Relaxed structures from a DFT study of a neutral Sn atom on In's site in clean InN(10-10)

They can include metastable forms and reference structures, such as a clean host or a free molecule. Learned potentials proposed many of the starting structures, and made any amorphous part.

A slab (H16In79N80Sn), relaxed in r2SCAN+rVV10 with the first 48 atoms held:
176
Lattice="14.1508 0 0 0 11.4112 0 0 0 27.5" pbc="T T F"
H 0 5.147 6
H 3.538 5.147 6
H 7.075 5.147 6
H 10.613 5.147 6
H 0 10.852 6
H 3.538 10.852 6
H 7.075 10.852 6
H 10.613 10.852 6
H 0 2.487 6.701
H 3.538 2.487 6.701
H 7.075 2.487 6.701
H 10.613 2.487 6.701
H 0 8.193 6.701
H 3.538 8.193 6.701
H 7.075 8.193 6.701
H 10.613 8.193 6.701
In 0 0 7.658
In 3.538 0 7.658
In 7.075 0 7.658
In 10.613 0 7.658
N 0 2.165 7.658
N 3.538 2.165 7.658
N 7.075 2.165 7.658
N 10.613 2.165 7.658
In 0 5.706 7.658
In 3.538 5.706 7.658
In 7.075 5.706 7.658
In 10.613 5.706 7.658
N 0 7.87 7.658
N 3.538 7.87 7.658
N 7.075 7.87 7.658
N 10.613 7.87 7.658
In 1.769 2.853 8.68
In 5.307 2.853 8.68
In 8.844 2.853 8.68
In 12.382 2.853 8.68
N 1.769 5.018 8.68
N 5.307 5.018 8.68
N 8.844 5.018 8.68
N 12.382 5.018 8.68
In 1.769 8.558 8.68
In 5.307 8.558 8.68
In 8.844 8.558 8.68
In 12.382 8.558 8.68
N 1.769 10.723 8.68
N 5.307 10.723 8.68
N 8.844 10.723 8.68
N 12.382 10.723 8.68
N 1.77 2.139 10.703
N 5.307 2.142 10.704
N 8.843 2.139 10.703
N 12.382 2.139 10.702
In 1.767 5.672 10.72
In 5.307 5.672 10.719
In 8.846 5.672 10.72
In 12.382 5.671 10.72
N 1.77 7.847 10.703
N 5.307 7.846 10.702
N 8.844 7.847 10.703
N 12.382 7.845 10.702
In 1.77 11.376 10.721
In 5.307 11.381 10.718
In 8.843 11.376 10.721
In 12.382 11.377 10.72
In -0.001 2.83 11.737
In 3.536 2.834 11.735
In 7.077 2.834 11.735
In 10.614 2.83 11.737
In -0.001 8.536 11.737
In 3.538 8.534 11.735
In 7.075 8.534 11.735
In 10.614 8.536 11.737
N 0 4.993 11.755
N 3.538 4.997 11.757
N 7.075 4.997 11.757
N 10.613 4.993 11.755
N 0.002 10.699 11.755
N 3.545 10.699 11.766
N 7.068 10.699 11.766
N 10.611 10.699 11.755
N 0.001 2.138 13.78
N 3.537 2.14 13.782
N 7.076 2.14 13.782
N 10.612 2.138 13.78
In 3.537 5.68 13.796
In 7.077 5.68 13.796
In 10.616 5.677 13.795
In 14.148 5.677 13.795
N 0 7.843 13.778
N 10.613 7.843 13.778
N 3.542 7.852 13.782
N 7.071 7.852 13.782
In 3.522 11.392 13.793
In 7.092 11.392 13.793
In 10.617 11.383 13.795
In 14.147 11.383 13.794
In 1.764 2.84 14.796
In 5.307 2.835 14.782
In 8.849 2.84 14.796
In 12.382 2.831 14.798
N 1.77 5 14.819
N 5.307 4.989 14.822
N 8.843 5 14.819
N 12.382 4.992 14.818
In 1.765 8.534 14.796
In 5.307 8.527 14.797
In 8.848 8.533 14.796
In 12.382 8.536 14.796
N 1.77 10.696 14.818
N 8.843 10.696 14.819
N 12.382 10.698 14.819
N 5.307 10.726 14.88
N 1.772 2.134 16.843
N 5.307 2.062 16.842
N 8.841 2.134 16.844
N 12.382 2.131 16.846
N 1.773 7.847 16.848
N 5.307 7.846 16.842
N 8.84 7.847 16.848
N 12.382 7.839 16.843
In 1.768 5.671 16.876
In 5.307 5.675 16.874
In 8.845 5.671 16.876
In 12.382 5.669 16.875
In 1.759 11.383 16.864
Sn 5.306 11.379 16.865
In 8.854 11.383 16.864
In 12.382 11.374 16.874
In 3.528 2.845 17.836
In 7.085 2.845 17.836
In 10.616 2.848 17.831
In 14.148 2.848 17.831
In 3.539 8.54 17.828
In 7.074 8.54 17.828
In 10.617 8.546 17.832
In 14.147 8.546 17.832
N 3.599 10.731 17.842
N 7.014 10.731 17.841
N 0.002 5.002 17.888
N 3.544 4.991 17.881
N 7.069 4.991 17.881
N 10.611 5.002 17.887
N 0.009 10.703 17.884
N 10.604 10.703 17.884
N 0.001 2.118 19.916
N 3.544 2.122 19.915
N 7.07 2.122 19.915
N 10.612 2.118 19.916
N 3.539 7.826 19.905
N 7.074 7.826 19.904
N 10.618 7.819 19.916
N 14.147 7.819 19.916
In 3.536 5.668 20.005
In 7.077 5.668 20.005
In 10.617 5.665 20.011
In 14.147 5.664 20.011
In 3.547 11.386 20.025
In 7.066 11.386 20.025
In 10.618 11.377 20.004
In 14.146 11.377 20.003
In 1.766 2.996 20.695
In 5.307 3.01 20.7
In 8.847 2.997 20.695
In 12.382 2.991 20.696
In 1.764 8.687 20.686
In 5.307 8.686 20.696
In 8.849 8.687 20.686
In 12.382 8.697 20.697
N 1.771 5.021 20.941
N 5.307 5.034 20.945
N 8.842 5.022 20.941
N 1.775 10.716 20.903
N 5.307 10.713 20.938
N 8.838 10.715 20.903
N 12.382 10.724 20.942
N 12.382 5.016 20.95

A slab (H16In79N80Sn), relaxed in r2SCAN+rVV10 with the first 48 atoms held:
176
Lattice="14.1508 0 0 0 11.4112 0 0 0 27.5" pbc="T T F"
H 0 5.147 6
H 3.538 5.147 6
H 7.075 5.147 6
H 10.613 5.147 6
H 0 10.852 6
H 3.538 10.852 6
H 7.075 10.852 6
H 10.613 10.852 6
H 0 2.487 6.701
H 3.538 2.487 6.701
H 7.075 2.487 6.701
H 10.613 2.487 6.701
H 0 8.193 6.701
H 3.538 8.193 6.701
H 7.075 8.193 6.701
H 10.613 8.193 6.701
In 0 0 7.658
In 3.538 0 7.658
In 7.075 0 7.658
In 10.613 0 7.658
N 0 2.165 7.658
N 3.538 2.165 7.658
N 7.075 2.165 7.658
N 10.613 2.165 7.658
In 0 5.706 7.658
In 3.538 5.706 7.658
In 7.075 5.706 7.658
In 10.613 5.706 7.658
N 0 7.87 7.658
N 3.538 7.87 7.658
N 7.075 7.87 7.658
N 10.613 7.87 7.658
In 1.769 2.853 8.68
In 5.307 2.853 8.68
In 8.844 2.853 8.68
In 12.382 2.853 8.68
N 1.769 5.018 8.68
N 5.307 5.018 8.68
N 8.844 5.018 8.68
N 12.382 5.018 8.68
In 1.769 8.558 8.68
In 5.307 8.558 8.68
In 8.844 8.558 8.68
In 12.382 8.558 8.68
N 1.769 10.723 8.68
N 5.307 10.723 8.68
N 8.844 10.723 8.68
N 12.382 10.723 8.68
N 1.769 2.137 10.704
N 5.306 2.137 10.704
N 8.843 2.138 10.701
N 12.383 2.138 10.701
In 1.768 5.671 10.721
In 5.308 5.671 10.721
In 8.847 5.67 10.721
In 12.379 5.67 10.721
N 8.844 7.844 10.7
N 12.382 7.844 10.7
N 1.774 7.852 10.704
N 5.302 7.852 10.704
In 1.752 11.382 10.716
In 5.324 11.382 10.716
In 8.849 11.376 10.721
In 12.377 11.376 10.721
In 3.538 2.829 11.725
In 7.081 2.836 11.738
In 10.613 2.827 11.74
In 14.145 2.836 11.738
In 3.538 8.52 11.741
In 7.08 8.529 11.739
In 10.613 8.532 11.74
In 14.146 8.528 11.739
N 0.001 4.997 11.754
N 3.538 4.984 11.759
N 7.074 4.997 11.754
N 10.613 4.989 11.755
N 0.002 10.692 11.752
N 3.538 10.721 11.815
N 7.073 10.693 11.753
N 10.613 10.695 11.756
N 0.003 2.133 13.775
N 3.538 2.06 13.775
N 7.072 2.133 13.775
N 10.613 2.129 13.777
In -0.001 5.673 13.799
In 3.538 5.676 13.798
In 7.076 5.673 13.799
In 10.613 5.671 13.799
N 0.005 7.845 13.78
N 3.538 7.845 13.777
N 7.07 7.846 13.781
N 10.613 7.839 13.777
Sn 3.538 11.381 13.791
In 7.086 11.385 13.786
In 10.613 11.375 13.8
In 14.14 11.385 13.786
In 1.756 2.827 14.807
In 5.32 2.827 14.807
In 8.848 2.827 14.801
In 12.378 2.827 14.801
N 1.775 4.98 14.811
N 5.3 4.98 14.811
N 8.842 4.988 14.814
N 12.384 4.988 14.815
In 1.77 8.518 14.8
In 5.306 8.518 14.8
In 8.847 8.526 14.804
In 12.379 8.526 14.804
N 1.831 10.718 14.773
N 5.245 10.718 14.773
N 8.833 10.69 14.814
N 12.394 10.69 14.813
N 1.773 2.125 16.84
N 5.303 2.125 16.84
N 8.843 2.125 16.841
N 12.383 2.124 16.841
N 1.77 7.836 16.836
N 5.305 7.836 16.837
N 8.845 7.828 16.844
N 12.382 7.828 16.844
In 1.769 5.662 16.878
In 5.306 5.662 16.878
In 8.846 5.658 16.879
In 12.381 5.658 16.879
In 1.776 11.374 16.888
In 5.3 11.374 16.888
In 8.846 11.368 16.876
In 12.38 11.368 16.876
In 3.538 2.844 17.836
In 7.077 2.837 17.832
In 10.613 2.834 17.831
In 14.149 2.838 17.832
In 3.538 8.535 17.837
In 7.078 8.535 17.832
In 10.613 8.537 17.833
In 14.148 8.535 17.832
N 0.003 4.991 17.883
N 3.538 4.996 17.885
N 7.073 4.991 17.882
N 10.613 4.987 17.885
N 0.008 10.691 17.864
N 3.538 10.69 17.879
N 7.068 10.692 17.864
N 10.613 10.692 17.878
N 0.002 2.102 19.909
N 3.538 2.103 19.911
N 7.074 2.102 19.909
N 10.613 2.101 19.912
N 0.001 7.807 19.912
N 3.538 7.808 19.915
N 7.074 7.807 19.912
N 10.613 7.805 19.915
In 0 5.652 20.011
In 3.538 5.654 20.015
In 7.075 5.652 20.011
In 10.613 5.651 20.011
In 0.001 11.359 20
In 3.538 11.361 20.012
In 7.074 11.359 20
In 10.613 11.359 20.003
In 1.768 2.978 20.693
In 5.308 2.978 20.692
In 8.844 2.976 20.689
In 12.382 2.976 20.689
In 1.768 8.683 20.692
In 5.307 8.683 20.692
In 8.844 8.681 20.689
In 12.382 8.681 20.689
N 1.768 5.002 20.943
N 5.307 5.002 20.943
N 8.843 5.001 20.941
N 12.383 5.001 20.941
N 1.768 10.709 20.934
N 5.308 10.709 20.933
N 8.842 10.708 20.927
N 12.385 10.708 20.927
